First-principles data

When Ga3Y (0001) (#194) (film thickness 6.8 Å) is calculated with DFT (PBE) (remark: doubtful: it includes the strain energy of another functional's geometry), the γ_surf is 0.87 J/m².

We ran DFT (r2SCAN) on ZnCdBeSe3 (11-20) (#156) (film thickness 4.0 Å) and found that its IP is 6.28 eV.

When W2MoO9 (#65) is calculated with DFT (PBE), the isotropic shear modulus μ (Hill approximation) is 110.6 GPa and the Young's modulus (Voigt–Reuss–Hill average) is 273.0 GPa.

We ran DFT (PBEsol) on a 2D sheet of Sb3In2GaSe6Te3 (remark: doubtful: the cell and its end members may not have kept one structure) and found that its mixing energy relative to isostructural SbGaSe2Te and SbInSe2Te sheets is -1.290 meV atom⁻¹.

We ran DFT (PBE) on chalcopyrite copper gallium diselenide (1 1 0) (film thickness 7.8 Å) and found that its computed smallest direct gap is 1.196 eV. As measured, bulk CuGaSe2 (I-42d) has a band gap of 1.68 eV (bulk).

When Co3Se4 (C2/m) is calculated with DFT (PBEsol), the min. internuclear distance is 2.313 angstrom.

When the (001) surface of Sr2PdO3 (Immm) (6.4 Å film) is calculated with DFT (PBEsol), the IP is 2.86 eV.

We ran rev-vdW-DF2 on bismuth incorporated on the selenium sublattice (next to 3 Ta) in WTaSe2Te2 (#156) (1-in-8 doping, with +2% equibiaxial strain parallel to (0001)) and found that its unit cell dimension a is 3.557 angstrom, its c is 13.70 angstrom, its average distance from the impurity site to the 3 nearest atoms is 2.930 angstrom and its relative change in volume per atom is 1.873 %.

When InGaS2 (P63mc) is calculated with SevenNet-0+D3(BJ) (machine-learned potential), the frequency of the lowest Γ-point optical mode (negative values denote imaginary frequencies) is 17.40 cm-1.

We ran DFT (PBEsol) on Al2GaIn5N8 (#8) and found that its computed largest energy gap near the Fermi level is 0.525 eV and its computed HOMO-LUMO gap is 0.525 eV.

When NaKGeF6 (1 1 0) (#216) (film thickness 8.8 Å) is calculated with PET-MAD-S 1.6 (machine-learned potential), the γ_surf is 0.39 J/m².

When bismuth incorporated on the germanium sublattice in beta-germanium nitride (1/12 substitution) is calculated with DFT (r2SCAN) (remark: doubtful), the net spin magnetic moment per cell is 0.499 Bohr magnetons and the largest local spin magnetic moment μ_spin is 0.097 Bohr magnetons.

We ran rev-vdW-DF2 on the (100) surface of ZrPtSi2 (Pmn21) (8.1 Å film) and found that its WF is 4.41 eV.

We ran r2SCAN+rVV10 on sulfur incorporated on the phosphorus sublattice (site 2 of 2) in B5P3As2 (#44) (1/9 substitution) (remark: doubtful: it includes the strain energy of another functional's geometry) and found that its substitution energy is 1.90 eV.

When a neutral nickel monovacancy in NiAs-type nickel antimonide (48-atom simulation cell, Sb-rich chemical potentials) is calculated with DFT (r2SCAN), the formation energy E_f is 0.12 eV.

When a 2D sheet of ZrSeTe (#156) (2 layers thick) is calculated with PBE+D3(BJ), the WF is 5.02 eV.

When Ge3SSeTe (0 1 0) (#8) (film thickness 10.0 Å) is calculated with DFT (PBEsol), the computed Eg is 0.69 eV.

We ran DFT (LDA) on SnGeO4 (1 0 0) (#113) (film thickness 6.9 Å) and found that its electron affinity (EA) is 6.41 eV.

When a neutral titanium monovacancy in orthorhombic BTO (relative to the pure elements, supercell of 30 atoms) is calculated with AM05 (remark: doubtful: it includes the strain energy of another functional's geometry), the formation energy E_f is 14.44 eV.

When SrPbRu2O6 (I-42m) is calculated with HSEsol, the magnetic moment per atom is 0.40 μ_B/atom.

We ran DFT (r2SCAN) on Pb4TeSSe2 (#139) (remark: doubtful: the cell and its end members may not have kept one structure) and found that its energy relative to the composition-weighted average of Pb2SSe and Pb2TeSe in their P4/mmm forms is 7.840 meV atom⁻¹.

When indium incorporated on the tin sublattice in cadmium tin phosphide (CdSnP2) (#160) (1/7 substitution) is calculated with DFT (LDA), the D(E) averaged from about 0.4 eV below to about 0.4 eV above EF is 0.172 states/eV per atom.

We ran hybrid DFT (HSE06) on tellurium incorporated on the bromine sublattice in cesium bromide (CsBr) (#139) (1-in-16 doping, with -1.5% equibiaxial strain parallel to (001)) and found that its computed largest energy gap near the Fermi level is 2.669 eV, its computed HOMO-LUMO gap is 1.234 eV, its net spin magnetic moment per cell is 1 Bohr magnetons and its largest local spin magnetic moment μ_spin is 0.468 Bohr magnetons. Experimentally, undoped CsBr (Pm-3m) has a band gap of 7.3 eV.

We ran revPBE on chalcopyrite copper aluminum ditelluride (1 1 0) (film thickness 4.3 Å) and found that its IP is 5.20 eV.